Formula & Symmetry & Theory & Result \\
\hline
Ca2Au9Sn & R-3m & r2SCAN & average Bader volume per Ca atom 13.9 Å3; average Bader volume per Au atom 21.8 Å3; average Bader volume per Sn atom 26.2 Å3 \\
triclinic SrY$_{2}$Si$_{3}$O$_{10}$ & P$\bar{1}$, No. 2 & r2SCAN & average Bader volume per Sr atom 16.4 Å3; average Bader volume per Y atom 12.6 Å3; average Bader volume per Si atom 2.8 Å3; average Bader volume per O atom 15.6 Å3 \\
orthorhombic Sr$_{5}$Ag$_{2}$Ga$_{2}$ & Cmce, No. 64 & r2SCAN & average Bader volume per Sr atom 23.5 Å3; average Bader volume per Ag atom 48.0 Å3; average Bader volume per Ga atom 43.7 Å3 \\
tetragonal Ru$_{4}$ZnAl$_{5}$ & P4/mmm, No. 123 & r2SCAN & average Bader volume per Ru atom 22.5 Å3; average Bader volume per Zn atom 16.1 Å3; average Bader volume per Al atom 5.8 Å3 \\
HfZrNiP & P21/m & r2SCAN & average Bader volume per Hf atom 14.2 Å3; average Bader volume per Zr atom 14.6 Å3; average Bader volume per Ni atom 17.1 Å3; average Bader volume per P atom 19.7 Å3 \\
CuMgO2 & Cmme & r2SCAN & average Bader volume per Cu atom 8.9 Å3; average Bader volume per Mg atom 4.6 Å3; average Bader volume per O atom 12.1 Å3 \\
monoclinic MgSn$_{3}$Br$_{2}$Cl$_{6}$ & C2/m, No. 12 & r2SCAN+rVV10 & average Bader volume per Mg atom 5.7 Å3; average Bader volume per Sn atom 22.9 Å3; average Bader volume per Br atom 38.2 Å3; average Bader volume per Cl atom 32.4 Å3 \\
monoclinic SrSnSe$_{3}$ & P2$_{1}$/c, No. 14 & r2SCAN+rVV10 & average Bader volume per Sr atom 21.0 Å3; average Bader volume per Sn atom 18.1 Å3; average Bader volume per Se atom 34.0 Å3 \\
Rh4Zn5Ge & C2/m & r2SCAN & average Bader volume per Rh atom 16.6 Å3; average Bader volume per Zn atom 11.4 Å3; average Bader volume per Ge atom 12.8 Å3 \\
SrYAuTe3 & Pnma & r2SCAN+rVV10 & average Bader volume per Sr atom 20.4 Å3; average Bader volume per Y atom 16.1 Å3; average Bader volume per Au atom 25.8 Å3; average Bader volume per Te atom 39.7 Å3 \\
ScTi2 & P-62m & r2SCAN & average Bader volume per Sc atom 13.8 Å3; average Bader volume per Ti atom 22.5 Å3 \\
orthorhombic Au$_{3}$GeBi$_{2}$ & Imm2, No. 44 & r2SCAN & average Bader volume per Au atom 23.0 Å3; average Bader volume per Ge atom 16.7 Å3; average Bader volume per Bi atom 25.1 Å3 \\
TiMnGa2 & P4/mmm & r2SCAN & average Bader volume per Ti atom 11.1 Å3; average Bader volume per Mn atom 14.0 Å3; average Bader volume per Ga atom 17.3 Å3 \\
orthorhombic Dy$_{3}$Rh$_{3}$Ga$_{8}$ & Immm, No. 71 & r2SCAN & average Bader volume per Dy atom 16.6 Å3; average Bader volume per Rh atom 19.3 Å3; average Bader volume per Ga atom 17.5 Å3 \\
orthorhombic CoPd$_{2}$Se$_{2}$ & Ibam, No. 72 & r2SCAN & average Bader volume per Co atom 10.5 Å3; average Bader volume per Pd atom 16.3 Å3; average Bader volume per Se atom 18.5 Å3 \\
trigonal NiRhSn$_{2}$ & P$\bar{3}$m1, No. 164 & r2SCAN & average Bader volume per Ni atom 14.1 Å3; average Bader volume per Rh atom 19.4 Å3; average Bader volume per Sn atom 19.4 Å3 \\
monoclinic KAsSe$_{2}$ & Cc, No. 9 & r2SCAN+rVV10 & average Bader volume per K atom 21.4 Å3; average Bader volume per As atom 25.7 Å3; average Bader volume per Se atom 36.9 Å3 \\
CaMg3In2 & C2/m & r2SCAN & average Bader volume per Ca atom 16.1 Å3; average Bader volume per Mg atom 11.2 Å3; average Bader volume per In atom 50.7 Å3 \\
ZrNiAl3 & Pnma & r2SCAN & average Bader volume per Zr atom 16.9 Å3; average Bader volume per Ni atom 27.7 Å3; average Bader volume per Al atom 11.5 Å3 \\
La5ScAg4 & P4/mmm & r2SCAN & average Bader volume per La atom 26.4 Å3; average Bader volume per Sc atom 29.5 Å3; average Bader volume per Ag atom 30.8 Å3 \\
monoclinic Y$_{3}$Pt$_{4}$Al$_{2}$ & C2/m, No. 12 & r2SCAN & average Bader volume per Y atom 15.5 Å3; average Bader volume per Pt atom 29.7 Å3; average Bader volume per Al atom 8.9 Å3 \\
tetragonal La$_{2}$Ag$_{3}$GaAl$_{4}$ & P$\bar{4}$m2, No. 115 & r2SCAN & average Bader volume per La atom 23.4 Å3; average Bader volume per Ag atom 28.7 Å3; average Bader volume per Ga atom 24.5 Å3; average Bader volume per Al atom 13.5 Å3 \\
Ba7Au3 & P63mc & r2SCAN & average Bader volume per Ba atom 42.3 Å3; average Bader volume per Au atom 49.7 Å3 \\
Ba2Rh2Si & C2/c & r2SCAN & average Bader volume per Ba atom 27.0 Å3; average Bader volume per Rh atom 25.9 Å3; average Bader volume per Si atom 19.2 Å3 \\